DFT results

triclinic BiTe2Br4 (space group P-1); r2SCAN+rVV10; energy spacing of the two uppermost valence bands: 0.01 eV
tetragonal CaSnN2 (space group I-42d); r2SCAN; energy spacing of the two uppermost valence bands: 0.47 eV
rhombohedral CsTlSc2Br8 (space group R-3); r2SCAN+rVV10; energy spacing of the two uppermost valence bands: 0.30 eV
rhombohedral Rb3Y3TiS8 (space group R-3m); r2SCAN+rVV10; energy spacing of the two uppermost valence bands: 0.00 eV